CsLuAu2Sb2 (space group #194)
functional: r²SCAN
bulk modulus: 45 GPa

Zr3Co4Si4 (space group #71)
functional: r²SCAN
remark: the magnetic order is undecided
largest atomic moment: 0.99 μB
magnetisation: 0.14 T
size of the spin polarisation at Fermi level: 22 %
lead of parallel spins over the best other order: 2 meV per magnetic atom

Y5Ge3C(11-20) surface (space group #193)
functional: r²SCAN
work function: 3.92 eV

Ir5Al4Si2 (space group #164)
functional: r²SCAN
density: 12.18 g/cm³
energy above competing phases: 69 meV/atom
cohesive energy: 6.24 eV/atom
states at Fermi level: 0.10 per eV per atom

Te20O41 (space group #1)
functional: HSE06
theoretical least direct gap: 4.10 eV

Cu5S3 (space group P63/mmc)
functional: GGA-PBEsol
shear modulus: 21 GPa
Young's modulus: 59 GPa

CuMg(OH)4 (space group #14)
functional: r2SCAN+U+rVV10
energy of formation: -1.42 eV/atom

Zr3AlGe2Si3 (space group Cmcm), (001) surface
functional: r²SCAN
work function: 4.25 eV

Ba4Mn3Hf(PO4)8 (space group #12)
functional: r2SCAN+U
volume: 13.5 Å³/atom

CsTh2Te3(01-12) surface (space group #164)
functional: GGA-PBEsol
work function: 2.76 eV

CsNaGe2O5 (space group P21/c)
functional: HSE06
theoretical band gap: 4.92 eV

CuInSiS4 (space group #82)
functional: r2SCAN+rVV10
energy of formation: -0.68 eV/atom

CuMg15Ni16O32 (space group #139)
functional: r2SCAN+U
density: 5.31 g/cm³
energy above competing phases: 11 meV/atom

(CO2)(TeF6) (space group #65), (112) surface plane
functional: r2SCAN+rVV10
surface energy: 0.12 J/m2

HgS8 (space group #5)
functional: r2SCAN+rVV10
volume: 23.5 Å³/atom

VFeCo2 (space group #123)
functional: r²SCAN
density: 8.28 g/cm³
energy above competing phases: 147 meV/atom
cohesive energy: 4.74 eV/atom
states at Fermi level: 0.75 per eV per atom